Relaxed structures from a DFT study of these cases:
- P on Si's site with added H near the interface of SiO2 on Si(001)
- P on Si's site near the interface of SiO2 on Si(001)

They can include metastable forms and reference structures, such as a clean host or a free molecule. Learned potentials proposed many of the starting structures, and made any amorphous part.

A periodic cell (H6O86PSi165, charge -1), relaxed in r2SCAN:
258
Lattice="12.1738 0 0 0 12.1738 0 -0.3008 0.1299 29.8115" pbc="T T T"
O 0.965 8.325 -0.002
O 5.964 6.069 0.097
Si 9.345 11.25 0.11
O 3.806 1.386 0.207
Si 2.46 8.955 0.397
Si 2.254 0.923 0.535
O 10.401 10.088 0.48
Si 4.474 5.553 0.636
Si 11.726 7.678 0.637
Si 7.101 10.564 0.63
Si 5.286 1.919 0.694
Si 11.896 3.907 0.737
Si 7.454 6.614 0.665
Si 9.547 3.281 0.895
O 9.858 0.305 1.014
Si 2.31 10.981 1.682
Si 3.507 7.339 1.823
Si 6.1 0.077 1.929
Si 7.192 8.584 1.932
Si 10.895 9.43 1.926
Si 1.1 2.427 1.951
Si 8.396 4.961 2.037
Si 12.086 5.867 1.99
Si 4.807 3.732 2.066
Si 9.642 1.392 2.225
Si 5.312 8.003 3.245
Si 0.5 10.415 3.17
Si 4.157 11.557 3.155
Si 2.903 3.134 3.318
Si 1.75 6.638 3.263
Si 9.025 9.087 3.337
Si 7.787 0.683 3.446
Si 6.623 4.277 3.416
Si 10.228 5.549 3.393
Si 11.562 1.777 3.456
Si 3.52 1.214 4.574
Si 1.102 8.542 4.552
Si 4.729 9.794 4.637
Si 10.849 3.671 4.705
Si 2.34 4.91 4.728
Si 5.967 6.17 4.651
Si 8.419 10.953 4.683
Si 12.102 12.103 4.734
Si 7.175 2.473 4.802
Si 9.625 7.334 4.77
Si 1.752 0.603 6.035
Si 5.3 1.824 6.041
Si 11.496 7.96 6.03
Si 2.905 9.146 5.986
Si 6.567 10.358 6.026
Si 9.034 3.064 6.096
Si 0.494 4.299 6.059
Si 4.173 5.521 6.051
Si 7.771 6.723 6.073
Si 10.238 11.547 6.064
Si 9.635 1.218 7.417
Si 1.109 2.449 7.388
Si 4.736 3.67 7.399
Si 8.392 4.893 7.437
Si 12.069 6.126 7.409
Si 3.532 7.341 7.399
Si 7.165 8.543 7.426
Si 10.848 9.74 7.435
Si 2.325 10.953 7.396
Si 5.945 12.177 7.401
Si 7.781 0.628 8.751
Si 11.458 1.85 8.767
Si 2.918 3.072 8.766
Si 6.555 4.264 8.781
Si 10.238 5.511 8.772
Si 1.718 6.709 8.775
Si 5.349 7.924 8.796
Si 9.004 9.124 8.784
Si 0.499 10.377 8.777
Si 4.13 11.551 8.779
Si 3.52 1.233 10.112
Si 7.176 2.446 10.133
Si 10.864 3.687 10.14
Si 1.088 8.531 10.124
Si 8.378 10.972 10.107
Si 12.065 12.212 10.131
Si 2.327 4.886 10.154
Si 5.932 6.078 10.171
Si 9.596 7.292 10.163
Si 4.723 9.735 10.162
Si 10.206 11.602 11.444
Si 1.702 0.662 11.503
Si 5.336 1.848 11.479
Si 9.007 3.098 11.475
Si 0.531 4.249 11.531
Si 7.771 6.658 11.537
Si 11.44 7.913 11.486
Si 2.892 9.09 11.518
Si 6.557 10.377 11.487
Si 4.123 5.466 11.575
Si 9.622 1.272 12.795
Si 7.123 8.523 12.817
Si 10.787 9.765 12.782
Si 2.293 10.963 12.79
Si 5.941 12.212 12.845
Si 4.684 3.596 12.915
Si -0.085 6.094 12.854
Si 1.193 2.465 12.957
Si 8.386 4.84 12.959
Si 3.457 7.282 12.958
Si 8.937 9.189 14.123
Si 0.437 10.388 14.104
Si 7.787 0.744 14.157
Si 11.426 1.871 14.171
Si 10.305 5.504 14.224
Si 5.322 7.944 14.227
Si 4.095 11.555 14.168
Si 6.497 4.198 14.299
Si 1.613 6.702 14.379
Si 2.924 3.179 14.452
Si 8.331 11.065 15.428
Si 9.636 7.396 15.454
Si -0.154 12.185 15.466
Si 3.537 1.153 15.6
Si 10.928 3.667 15.617
Si 5.862 6.101 15.557
Si 0.973 8.632 15.559
Si 4.726 9.772 15.582
Si 7.136 2.389 15.765
Si 1.904 5.344 16.326
P 0.907 3.348 16.605
Si 7.868 6.556 16.688
Si 1.757 0.154 16.826
Si 6.413 10.929 16.779
Si 10.223 11.419 16.751
Si 8.908 3.538 16.907
Si 11.19 8.466 16.883
Si 2.774 9.38 16.858
Si 5.496 1.047 16.974
Si 4.158 5.604 17.113
O 8.316 5.053 17.172
O 10.63 9.932 17.326
O 2.294 10.858 17.342
O 0.993 6.099 17.539
H 4.61 4.384 17.848
H 9.948 0.135 17.912
O 7.79 7.589 17.955
O 3.038 8.476 18.22
O 6.934 10.182 18.168
O 1.26 0.746 18.276
O 0.895 3.34 18.299
O 11.379 7.749 18.334
O 9.288 3.101 18.448
O 10.804 5.251 18.688
Si -0.135 6.311 18.669
Si 4.141 7.367 18.698
Si 7.028 8.707 18.83
O 5.512 8.187 19.011
Si 1.573 2.081 19.107
Si 4.607 1.361 19.18
O 3.191 2.208 19.247
Si 9.878 4.2 19.499
O 4.35 12.032 19.794
O 0.535 6.343 20.13
O 5.625 2.154 20.174
O 3.774 6.777 20.2
O 7.844 8.842 20.22
O 8.663 4.923 20.305
O 0.847 1.979 20.548
O 10.807 3.442 20.556
H 2.167 11.03 20.638
O 6.201 5.794 20.717
O 8.016 1.378 20.98
O 10.636 0.888 21.142
Si 3.516 11.401 21.055
Si 11.576 2.213 21.23
H 2.49 7.942 21.166
O 8.85 11.11 21.187
Si 6.631 2.065 21.433
Si 7.465 5.024 21.378
Si 4.841 6.391 21.376
Si 9.159 0.446 21.639
Si 0.585 6.945 21.617
Si 8.168 9.694 21.552
O 4.258 10.097 21.674
O 1.757 8.043 21.784
O 6.973 3.571 21.91
O 11.36 7.649 22.014
O 3.455 0.369 22.207
O 5.205 7.718 22.219
O 4.176 5.249 22.305
O 6.775 9.898 22.342
O 9.191 8.951 22.538
O 5.949 1.209 22.648
O 0.79 5.67 22.603
Si 5.301 9.287 22.592
O 7.886 5.88 22.697
O 11.806 2.627 22.777
O 9.048 0.643 23.25
Si 4.416 1.187 23.203
O 3.924 2.72 23.172
O 9.998 4.534 23.238
Si 10.439 8.204 23.205
Si 3.951 4.27 23.567
Si 8.998 5.647 23.848
Si 11.052 3.508 23.9
Si 1.116 5.34 24.14
O 9.838 6.999 24.119
O 2.527 4.589 24.244
O 11.314 9.15 24.199
O 5.012 9.445 24.191
O 11.309 0.225 24.442
Si 9.875 0.957 24.594
O 4.3 0.493 24.678
O -0.02 4.341 24.741
O 5.097 4.517 24.694
O 10.171 2.528 24.837
O 1.733 12.013 24.93
O 1.161 6.706 24.986
O 4.809 7.06 25.133
O 8.36 5.136 25.238
Si 5.449 8.512 25.447
O 7.077 8.488 25.597
Si 0.252 12.157 25.574
Si 3.123 0.123 25.733
Si 11.199 9.381 25.807
O 9.076 0.431 25.875
Si 4.962 5.629 25.864
O 9.605 9.435 26.077
O -0.207 10.747 26.269
Si 1.134 7.388 26.448
O 0.337 1.312 26.54
O 2.275 8.537 26.487
O 11.877 8.14 26.617
Si 8.091 9.266 26.604
O 2.93 1.403 26.719
Si 7.751 5.087 26.729
O 3.336 11.017 26.7
O 3.691 5.243 26.763
O 6.288 5.771 26.768
O 7.464 10.75 26.8
O 4.831 8.982 26.876
O 7.454 3.565 27.174
Si 3.335 9.495 27.243
Si 8.283 12.097 27.166
Si 1.571 1.926 27.442
O 1.393 6.209 27.55
O 1.753 3.549 27.6
O 7.272 1.044 27.723
O 8.747 5.878 27.74
Si 2.479 5.007 27.795
O 8.187 8.475 28.009
Si 7.279 2.519 28.387
O 9.315 11.734 28.358
Si 8.74 7.15 28.782
O 3.012 9.402 28.831
O 1.274 1.211 28.868
H -0.175 4.274 29.139
O 5.885 2.599 29.229
H 6.015 10.48 29.196
O 8.552 2.794 29.338
O 3.146 5.163 29.266
O 10.267 7.42 29.32

A periodic cell (H6O86PSi165, charge -1), relaxed in r2SCAN:
258
Lattice="12.1738 0 0 0 12.1738 0 -0.3008 0.1299 29.8115" pbc="T T T"
O 5.975 6.07 0.101
Si 9.351 11.249 0.119
O 3.808 1.392 0.205
Si 2.461 8.951 0.403
Si 2.259 0.924 0.54
O 10.409 10.086 0.475
Si 4.487 5.552 0.64
Si 11.726 7.679 0.63
Si 7.107 10.566 0.632
Si 5.286 1.926 0.695
Si 11.903 3.909 0.728
Si 7.461 6.614 0.679
Si 9.556 3.283 0.894
O 9.876 0.302 1.017
Si 2.319 10.983 1.679
Si 3.514 7.34 1.821
Si 6.108 0.083 1.923
Si 1.111 2.436 1.946
Si 7.2 8.588 1.934
Si 10.903 9.432 1.922
Si 8.409 4.962 2.039
Si 12.097 5.869 1.979
Si 4.818 3.736 2.071
Si 9.657 1.396 2.222
Si 4.167 11.563 3.145
Si 5.319 8.009 3.24
Si 0.506 10.423 3.16
Si 2.912 3.143 3.313
Si 1.758 6.644 3.256
Si 9.035 9.095 3.332
Si 7.798 0.692 3.435
Si 11.577 1.788 3.449
Si 6.637 4.282 3.414
Si 10.243 5.558 3.387
Si 1.113 8.554 4.537
Si 3.536 1.222 4.561
Si 5.983 6.178 4.642
Si 4.742 9.805 4.627
Si 10.869 3.683 4.695
Si 2.355 4.92 4.72
Si 8.433 10.964 4.671
Si 12.117 12.114 4.722
Si 7.195 2.481 4.793
Si 9.643 7.345 4.762
Si 1.771 0.613 6.018
Si 5.319 1.835 6.022
Si 0.513 4.311 6.048
Si 4.189 5.532 6.038
Si 11.514 7.976 6.019
Si 2.915 9.162 5.968
Si 6.583 10.37 6.011
Si 10.251 11.563 6.048
Si 9.056 3.077 6.08
Si 7.789 6.735 6.059
Si 9.658 1.236 7.401
Si 1.134 2.459 7.368
Si 4.762 3.678 7.381
Si 8.416 4.906 7.417
Si 12.09 6.14 7.393
Si 3.546 7.36 7.372
Si 7.188 8.558 7.406
Si 10.869 9.762 7.418
Si 2.345 10.97 7.382
Si 5.968 12.194 7.382
Si 7.803 0.647 8.731
Si 11.486 1.862 8.744
Si 2.944 3.084 8.744
Si 6.581 4.276 8.758
Si 10.26 5.525 8.75
Si 1.741 6.729 8.753
Si 5.361 7.947 8.759
Si 9.028 9.145 8.761
Si 0.521 10.399 8.762
Si 4.153 11.577 8.757
Si -0.084 0.059 10.121
Si 3.544 1.253 10.102
Si 7.21 2.464 10.118
Si 10.89 3.695 10.108
Si 2.355 4.9 10.121
Si 5.952 6.103 10.119
Si 9.624 7.312 10.13
Si 1.11 8.552 10.098
Si 4.762 9.765 10.125
Si 8.421 10.999 10.082
Si 6.596 10.416 11.448
Si 10.237 11.626 11.438
Si 1.729 0.678 11.498
Si 5.365 1.863 11.466
Si 9.048 3.102 11.454
Si 0.556 4.277 11.486
Si 4.15 5.496 11.532
Si 7.781 6.689 11.473
Si 11.47 7.922 11.462
Si 2.929 9.128 11.465
Si 5.986 0.062 12.832
Si 9.676 1.293 12.805
Si -0.072 6.093 12.824
Si 7.175 8.566 12.756
Si 10.822 9.774 12.755
Si 2.321 10.969 12.773
Si 1.143 2.482 12.928
Si 4.768 3.649 12.89
Si 8.42 4.883 12.87
Si 3.499 7.328 12.888
Si 5.375 7.997 14.144
Si 8.979 9.196 14.099
Si 0.482 10.348 14.091
Si 4.132 11.561 14.14
Si 7.826 0.765 14.152
Si 11.422 1.967 14.235
Si 10.311 5.446 14.162
Si 3.001 3.024 14.344
Si 6.593 4.226 14.259
Si 1.696 6.655 14.297
Si 6.084 6.207 15.432
Si 9.758 7.393 15.372
Si 8.377 11.072 15.411
Si -0.118 12.193 15.408
Si 1.07 8.56 15.542
Si 4.788 9.791 15.553
Si 3.583 1.103 15.65
Si 11.049 3.802 15.658
Si 2.52 4.901 15.707
Si 7.2 2.419 15.757
Si 8.018 6.608 16.631
Si 10.286 11.421 16.712
Si 1.755 0.108 16.809
Si 9.001 3.593 16.815
Si 11.269 8.449 16.829
Si 2.842 9.361 16.819
Si 6.466 10.937 16.768
Si 5.563 1.055 16.982
Si 4.441 5.653 16.951
O 8.354 5.088 17.13
O 10.732 9.93 17.238
O 2.311 10.824 17.326
H 4.903 4.427 17.678
O 0.541 5.693 17.74
H 10.024 0.107 17.897
P 1.818 4.726 17.912
O 7.864 7.634 17.899
O 1.245 0.754 18.223
O 3.091 8.427 18.161
O 6.94 10.182 18.168
O 1.09 3.333 18.331
O 11.37 7.785 18.321
O 9.273 3.104 18.378
Si 4.199 7.32 18.636
Si 7.066 8.695 18.803
Si 11.74 6.332 18.871
O 10.41 5.461 19.033
O 5.564 8.138 18.995
Si 1.623 2.016 19.131
Si 4.674 1.294 19.202
O 3.233 2.086 19.305
Si 9.709 4.109 19.567
O 4.438 11.964 19.824
O 3.765 6.745 20.127
O 5.662 2.115 20.199
O 0.425 6.389 20.22
O 7.877 8.815 20.201
O 8.444 4.583 20.441
O 0.823 1.889 20.532
O 10.798 3.361 20.476
H 2.184 11.023 20.541
O 6.11 5.715 20.779
Si 3.514 11.365 21.038
O 8.035 1.481 21.099
H 2.441 7.96 21.145
O 8.721 11.144 21.134
O 10.612 0.835 21.187
Si 11.555 2.161 21.21
Si 4.741 6.348 21.37
Si 6.58 2.032 21.522
Si 7.307 4.913 21.509
Si 8.13 9.693 21.53
Si 9.12 0.429 21.67
Si 0.557 6.963 21.711
O 4.195 10.049 21.689
O 1.777 8.011 21.843
O 6.742 3.523 22.131
O 11.351 7.699 22.093
O 3.391 0.326 22.194
O 5.106 7.667 22.225
O 4.028 5.225 22.293
O 6.723 9.819 22.305
O 9.191 9.038 22.542
Si 5.248 9.233 22.588
O 5.892 1.081 22.656
O 11.783 2.643 22.741
O 0.748 5.67 22.666
O 7.812 5.842 22.744
Si 4.357 1.129 23.202
O 3.903 2.674 23.162
O 9.993 4.576 23.22
Si 10.394 8.255 23.249
O 9.015 0.512 23.288
Si 3.889 4.227 23.558
Si 11.009 3.502 23.869
Si 8.968 5.654 23.858
O 9.751 7.041 24.12
Si 1.078 5.293 24.191
O 4.997 9.422 24.19
O 2.47 4.504 24.27
O 11.278 9.172 24.257
O 11.29 0.227 24.474
Si 9.841 0.927 24.602
O 4.248 0.452 24.68
O 5.048 4.509 24.665
O 10.091 2.515 24.759
O -0.075 4.299 24.763
O 1.14 6.654 25.046
O 1.694 11.991 24.966
O 4.799 7.048 25.133
O 8.379 5.115 25.257
Si 5.437 8.499 25.45
O 7.064 8.482 25.61
Si 0.219 12.158 25.615
Si 4.939 5.61 25.848
Si 3.088 12.277 25.755
O 9.057 0.444 25.907
Si 11.178 9.386 25.866
O 9.586 9.427 26.135
O -0.243 10.759 26.33
Si 1.121 7.375 26.488
O 2.263 8.523 26.497
O 0.312 1.326 26.561
Si 8.062 9.261 26.632
O 2.909 1.396 26.727
Si 7.743 5.074 26.735
O 6.27 5.734 26.745
O 11.869 8.137 26.653
O 3.316 11.006 26.724
O 3.667 5.24 26.753
O 7.441 10.748 26.815
O 4.821 8.972 26.876
O 7.46 3.55 27.178
Si 8.262 12.093 27.187
Si 3.326 9.48 27.252
Si 1.557 1.929 27.455
O 1.746 3.549 27.614
O 1.39 6.212 27.604
O 8.723 5.88 27.749
O 7.25 1.034 27.753
Si 2.478 5.003 27.811
O 8.145 8.47 28.037
Si 7.275 2.516 28.399
O 9.307 11.729 28.365
Si 8.729 7.149 28.795
O 3.017 9.384 28.84
O 1.268 1.207 28.878
H -0.175 4.279 29.129
O 5.881 2.618 29.234
H 6.025 10.483 29.196
O 8.551 2.789 29.346
O 3.168 5.147 29.27
O 10.263 7.425 29.314
O 0.664 8.46 29.807

A periodic cell (H6O86PSi165, net moment 1 μB), relaxed in r2SCAN:
258
Lattice="12.1738 0 0 0 12.1738 0 -0.3008 0.1299 29.8115" pbc="T T T"
O 0.966 8.33 0.001
O 5.971 6.078 0.096
Si 9.357 11.25 0.12
O 3.81 1.395 0.211
Si 2.461 8.953 0.404
Si 2.261 0.925 0.541
O 10.412 10.085 0.482
Si 4.483 5.558 0.632
Si 11.729 7.679 0.634
Si 7.111 10.573 0.631
Si 5.29 1.927 0.694
Si 11.905 3.914 0.729
Si 7.46 6.625 0.665
Si 9.558 3.287 0.89
O 9.88 0.303 1.023
Si 2.32 10.986 1.683
Si 3.516 7.343 1.823
Si 6.11 0.087 1.925
Si 1.112 2.439 1.946
Si 7.2 8.594 1.931
Si 10.905 9.433 1.927
Si 8.411 4.972 2.03
Si 12.099 5.871 1.985
Si 4.82 3.743 2.066
Si 9.659 1.401 2.221
Si 4.168 11.569 3.148
Si 5.321 8.017 3.24
Si 0.508 10.427 3.164
Si 2.915 3.15 3.312
Si 1.76 6.649 3.26
Si 9.034 9.101 3.333
Si 7.799 0.699 3.436
Si 6.639 4.295 3.408
Si 10.241 5.563 3.386
Si 11.577 1.794 3.451
Si 1.115 8.559 4.542
Si 3.537 1.23 4.563
Si 5.985 6.188 4.644
Si 4.744 9.812 4.63
Si 10.868 3.689 4.697
Si 2.357 4.926 4.723
Si 8.434 10.972 4.671
Si 12.117 12.12 4.724
Si 7.196 2.493 4.789
Si 9.642 7.351 4.762
Si 1.77 0.622 6.02
Si 5.321 1.847 6.022
Si 0.511 4.319 6.05
Si 4.191 5.541 6.04
Si 11.512 7.983 6.021
Si 2.917 9.169 5.972
Si 6.585 10.381 6.013
Si 9.054 3.085 6.082
Si 7.79 6.748 6.064
Si 10.251 11.571 6.05
Si 5.972 0.034 7.38
Si 9.655 1.242 7.405
Si 1.13 2.468 7.373
Si 4.763 3.689 7.384
Si 8.416 4.915 7.418
Si 12.087 6.148 7.395
Si 3.549 7.367 7.376
Si 7.192 8.574 7.413
Si 10.867 9.769 7.421
Si 2.345 10.979 7.383
Si 7.804 0.653 8.74
Si 11.48 1.873 8.75
Si 2.943 3.094 8.745
Si 6.583 4.287 8.762
Si 10.255 5.537 8.755
Si 1.738 6.739 8.752
Si 5.367 7.958 8.762
Si 9.029 9.162 8.777
Si 0.518 10.409 8.761
Si 4.158 11.589 8.751
Si -0.089 0.069 10.122
Si 3.547 1.262 10.099
Si 7.211 2.474 10.122
Si 10.881 3.709 10.116
Si 2.352 4.912 10.12
Si 5.96 6.114 10.124
Si 9.616 7.322 10.141
Si 1.108 8.563 10.097
Si 4.766 9.781 10.12
Si 8.42 11.014 10.109
Si 2.932 9.152 11.45
Si 1.731 0.679 11.488
Si 5.37 1.864 11.463
Si 9.04 3.12 11.469
Si 0.549 4.293 11.488
Si 4.151 5.514 11.522
Si 7.779 6.701 11.5
Si 11.462 7.941 11.461
Si 6.59 10.409 11.467
Si 10.244 11.649 11.465
Si 5.985 0.063 12.837
Si 9.671 1.325 12.835
Si -0.06 6.122 12.823
Si 7.155 8.562 12.799
Si 10.814 9.782 12.771
Si 2.32 10.98 12.773
Si 1.165 2.494 12.911
Si 4.78 3.664 12.864
Si 8.408 4.887 12.904
Si 3.51 7.358 12.865
Si 8.969 9.208 14.118
Si 0.482 10.351 14.09
Si 4.128 11.569 14.14
Si 7.825 0.756 14.168
Si 11.48 1.923 14.244
Si 10.309 5.524 14.17
Si 5.342 7.992 14.193
Si 3.024 3.031 14.308
Si 6.559 4.242 14.286
Si 1.712 6.718 14.271
Si 9.684 7.403 15.426
Si 8.369 11.072 15.446
Si -0.12 12.162 15.441
Si 5.941 6.167 15.514
Si 3.59 1.122 15.634
Si 10.919 3.768 15.632
Si 2.459 4.912 15.626
Si 1.05 8.584 15.562
Si 4.745 9.806 15.578
Si 7.158 2.409 15.745
Si 7.92 6.593 16.67
Si 1.76 0.165 16.806
Si 6.439 10.937 16.78
Si 10.277 11.402 16.756
Si 8.896 3.573 16.889
Si 11.248 8.432 16.857
Si 2.798 9.417 16.868
Si 5.549 1.058 16.997
P 0.763 4.137 16.988
Si 4.257 5.591 17.046
O 8.28 5.073 17.163
O 10.721 9.912 17.288
O 2.287 10.888 17.386
O 0.41 5.614 17.545
H 4.732 4.373 17.77
H 10.031 0.099 17.936
O 7.838 7.631 17.927
O 1.228 0.944 18.139
O 3.039 8.468 18.203
O 6.892 10.175 18.179
O 11.422 7.736 18.325
O 9.217 3.075 18.421
O 1.229 3.567 18.466
Si 4.119 7.336 18.669
Si 11.748 6.242 18.804
Si 7.019 8.692 18.82
O 10.396 5.401 18.976
O 5.521 8.102 18.957
Si 1.65 2.132 19.133
Si 4.677 1.303 19.222
O 3.254 2.116 19.326
Si 9.677 4.096 19.6
O 4.43 11.97 19.819
O 0.451 6.264 20.14
O 5.695 2.108 20.193
O 3.723 6.737 20.152
O 7.813 8.821 20.217
O 8.425 4.619 20.449
O 0.826 1.937 20.51
O 10.775 3.349 20.483
H 2.189 11.018 20.551
O 6.082 5.713 20.782
Si 3.518 11.366 21.045
O 8.062 1.494 21.107
H 2.425 7.924 21.084
O 8.709 11.146 21.136
O 10.63 0.824 21.182
Si 11.56 2.16 21.214
Si 4.722 6.348 21.393
Si 6.599 2.027 21.53
Si 7.282 4.922 21.525
Si 8.124 9.694 21.543
Si 0.548 6.9 21.624
Si 9.135 0.425 21.675
O 1.706 8.019 21.718
O 4.221 10.056 21.683
O 11.322 7.601 22.017
O 6.739 3.521 22.134
O 3.402 0.328 22.197
O 5.097 7.676 22.221
O 4.016 5.226 22.313
O 6.738 9.812 22.355
O 9.219 9.016 22.494
O 5.907 1.068 22.65
O 0.797 5.647 22.618
Si 5.251 9.238 22.608
O 11.787 2.648 22.738
O 7.784 5.847 22.757
Si 4.375 1.122 23.208
O 3.926 2.668 23.156
O 9.965 4.558 23.196
Si 10.413 8.21 23.194
O 9.03 0.51 23.29
Si 3.889 4.215 23.572
Si 11.002 3.51 23.86
Si 8.959 5.645 23.854
O 9.758 7.025 24.093
Si 1.091 5.294 24.16
O 11.312 9.127 24.19
O 4.977 9.417 24.202
O 2.462 4.471 24.273
O 11.312 0.236 24.452
Si 9.861 0.928 24.603
O 4.269 0.447 24.683
O -0.091 4.335 24.735
O 5.052 4.502 24.67
O 10.102 2.518 24.759
O 1.717 11.989 24.949
O 1.175 6.661 25.001
O 4.801 7.04 25.136
O 8.388 5.112 25.259
Si 5.436 8.492 25.458
O 7.064 8.48 25.596
Si 0.238 12.145 25.592
Si 11.191 9.36 25.8
Si 3.103 12.27 25.754
O 9.089 0.443 25.912
Si 4.947 5.604 25.854
O 9.597 9.415 26.058
O -0.228 10.73 26.271
Si 1.13 7.364 26.455
O 2.268 8.516 26.496
O 0.326 1.3 26.557
O 11.87 8.115 26.603
Si 8.085 9.257 26.598
O 2.921 1.385 26.728
Si 7.751 5.067 26.738
O 6.28 5.732 26.747
O 3.323 10.996 26.72
O 3.677 5.226 26.757
O 7.468 10.744 26.796
O 4.824 8.96 26.887
O 7.463 3.542 27.174
Si 8.281 12.088 27.184
Si 3.328 9.472 27.253
Si 1.564 1.915 27.453
O 1.75 3.536 27.612
O 1.384 6.194 27.566
O 7.265 1.026 27.75
Si 2.475 4.994 27.802
O 8.731 5.868 27.755
O 8.188 8.47 28.004
Si 7.281 2.508 28.396
O 9.32 11.723 28.367
Si 8.74 7.15 28.783
O 3.015 9.384 28.841
O 1.272 1.2 28.879
H -0.167 4.288 29.132
O 5.887 2.608 29.231
H 6.03 10.489 29.194
O 8.555 2.788 29.345
O 3.155 5.159 29.267
O 10.269 7.419 29.32
